Formula  Space group  Case  Method  Remark  Result
amorphous In-Zn oxide (In:Zn = 1:1)  -  O atom (bonded to 1 In and 2 Zn; to 1 In and 3 Zn without the defect; 2.70 Å from the defect) at interstitial H (charge +1; as a hydroxyl; nearest metals Zn at 2.5 Å, Zn at 2.6 Å, Zn at 2.6 Å, Zn at 2.7 Å and Zn at 2.7 Å)  r²SCAN  such values missed their lab check; a learned potential made the glass; the structure isn't a minimum in HSE06; includes a lasting rearrangement of the glass  ¹⁷O quadrupolar coupling constant C_Q 3.06 MHz; electric-field-gradient (EFG) asymmetry η 0.86
atomic O adsorbed on bare RuAl(110)  -  coverage 1.00 per nm²  rev-vdW-DF2  the same calculation in r2SCAN+rVV10 missed its lab check  adsorption energy (negative if bound) -6.28 eV; energy of adsorption from half an isolated O2 molecule -3.20 eV
aqueous Si(GeH3)(OH)2-GeH3 + H3PO4 reaction (Si–Ge cleavage, SiGe cluster model)  -  extra explicit waters: 3, etchant: 1 M, mechanism: associative  PBE0-D3(BJ)/SMD//B3LYP-D4  this method missed its lab check; ωB97M-V's barriers for Ge and SiGe are far above those from measured etch rates  effective activation Gibbs energy at 25 °C (maximum rise above the lowest preceding minimum, reactants included) 74.7 kJ mol⁻¹; lg(k/s⁻¹) per bond from Eyring theory at 25 °C and c(etchant) = 1 mol/L -0.3
MgO  -  Zn at an interstitial site (Zn(i)), q = +2  GGA-PBEsol  -  Zn–O distance to the 4 nearest O neighbors 1.88 angstrom; Zn–O bond-stretching force constant (4 nearest O neighbours) 12.0 eV/Å²; Zn–Mg distance to the 4 nearest Mg neighbors 2.26 angstrom; Zn–Mg bond-stretching force constant (4 nearest Mg neighbours) 9.1 eV/Å²
monoclinic Ga2O3  -  defect pair of a C dopant on an O site and a C dopant on an O site (CO–CO), charge -2, on the O site with 3 Ga at 1.84 to 1.94 Å, atom: Ga with 1 C at 1.96 Å and 5 O at 1.99 to 2.28 Å, 2.0 Å from the defect  HSE06 ΔSCF on r2SCAN geometries  such values missed their lab check, which had only other elements  Ga 2p binding energy shift with respect to the corresponding site in the pristine bulk -1.31 eV; ΔEB(Ga 2p) relative to the perfect-crystal Ga site average -1.35 eV
amorphous In-Ga-Zn oxide (In:Ga:Zn = 5:1:6)  -  O atom (neighbours Zn at 1.93 Å (which has 4 O), Zn at 1.94 Å (5 O), Zn at 1.94 Å (4 O), Zn at 2.10 Å (5 O)), defect-free, quenched sample 1  HSE06 ΔSCF on r2SCAN geometries  not checked against measurements; a learned potential made the glass  O 1s chemical shift in binding energy, referenced to the average of all O sites in the defect-free film -0.07 eV
Si0.5Ge0.5(100)-(2×1), with one H on each dimer atom  -  etch step (*Si)2(*SiH)Ge(OH) + H2O(g) → (*Si)(*SiH)Ge(OH)2 + *SiH (H2O breaking the Ge-Si back bond), at the Ge that starts bonded to O at 1.81, Si at 2.40, Si at 2.42 and Si at 2.46 Å, whose 2.42 Å bond breaks, 1.22 nm² cell  HSE06-D3(BJ)//r2SCAN+rVV10  its k-points omit Γ, so the gap may be too wide; one random arrangement of the alloy  theoretical electronic gap of the starting thin slab model, counting surface states 2.05 eV; vacuum-aligned HOMO level of the starting slab -5.31 eV; LUMO level of the slab before the etch step (E_vac = 0) -3.26 eV; theoretical transition-state bandgap of the thin slab with surface states 1.92 eV; theoretical electronic gap of the thin slab model with surface-bound products, counting surface states 2.16 eV
AlMo3  Pm-3n  H at an interstitial site (H(i)), a further low-energy site, H surrounded by 3 Mo and 1 Al, offset 1.70 Å from the closest undisplaced Mo position  r²SCAN  -  lowest of the three local vibrational mode energies of H (host atoms fixed) 143 meV; second-lowest of the three local vibrational mode energies of H (host atoms fixed) 146 meV; highest of the three localised-mode energies of hydrogen (frozen host) 216 meV